Computed values

Calculations on Au₃VTe₄ (P4̄3m, no. 215) with DFT-LDA yield a formation energy of -0.10 eV per atom. Calculations on RbSnP (R3m) with r2SCAN+D3(BJ) (remark: doubtful: it includes the strain energy of another functional's geometry) yield a formation energy of -0.45 eV per atom. With hybrid DFT (HSE06), we obtain for La2RhAuC (P4/mmm) a formation energy of -0.65 eV per atom. With DFT (r2SCAN), we obtain for half-Heusler NbIrSn a formation energy of -0.67 eV per atom. Calculations on MnFe₂Co (I4/mmm, no. 139) with MACE-MPA-0 (machine-learned potential) yield a formation energy of 0.03 eV per atom. Calculations on RbCsO (F4̄3m, no. 216) with DFT (PBEsol) yield a formation energy of -0.99 eV per atom. Calculations on LaAu₂Zn₂ (I4/mmm, no. 139) with vdW-DF-cx yield a formation energy of -0.50 eV per atom. Calculations on Ga4Se7S (P1) with DFT (PBEsol) yield a formation energy of -0.41 eV per atom. With DFT (PBEsol), we obtain for Ru₄S₃OCl₄ (P3m1, no. 156) (remark: doubtful: it includes the strain energy of another functional's geometry) a formation energy of -0.45 eV per atom. Calculations on ScCu₄In (F4̄3m, no. 216) with rMS-RPBEl yield a formation energy of -0.31 eV per atom. With DFT-LDA, we obtain for YInI₄ (C2/m, no. 12) a formation energy of -1.49 eV per atom. With r2SCAN+rVV10, we obtain for Cr3Si-type Ta₃Pt a formation energy of -0.45 eV per atom. Calculations on NiAgIn (F4̄3m, no. 216) with hybrid DFT (HSE06) yield a formation energy of 0.11 eV per atom. With PET-OMat-S (machine-learned potential), we obtain for Mg₂HgZn₂S₅ (R3m, no. 160) a formation energy of -0.90 eV per atom. Calculations on Ba3SSe2 (P-3m1) with PET-MAD-S 1.6 (machine-learned potential) yield a formation energy of -2.44 eV per atom. With MACE-MPA-0 (machine-learned potential), we obtain for Ni6Te3Se (R3) a formation energy of -0.20 eV per atom. With hybrid DFT (HSE06), we obtain for CaNa2SiSTe3 (Cm) a formation energy of -1.03 eV per atom. Calculations on CuRh2Al (Fm-3m) with DFT (PBEsol) yield a formation energy of -0.52 eV per atom. With OFR2, we obtain for ZrTiSi (I4/mmm, no. 139) a formation energy of -0.77 eV per atom. Calculations on Ta2HfSiC4 (P3m1) with hybrid DFT (HSE06) yield a formation energy of -0.09 eV per atom. Calculations on ScZrSi₂As₂ (P4mm, no. 99) with r2SCAN+SOC yield a formation energy of -0.72 eV per atom. With hybrid DFT (HSE06), we obtain for HfMoZn4 (F-43m) (remark: doubtful: it includes the strain energy of another functional's geometry) a formation energy of -0.12 eV per atom. With DFT (r2SCAN), we obtain for Rb2BeO2 (I4/mmm) a formation energy of -1.91 eV per atom. Calculations on TaVGa2 (Amm2) with hybrid DFT (HSE06) yield a formation energy of -0.19 eV per atom.